alpha-Mg2O7V2 was studied in NEVPT2, where its d–d excitation energy to the ³T_2(F) state of nickel(II) equals 1.06 eV, its d–d excitation energy to the ³T_1(F) state of nickel(II) equals 1.80 eV and its ligand-field excitation energy to the ³T_1(P) state of nickel(II) equals 3.40 eV.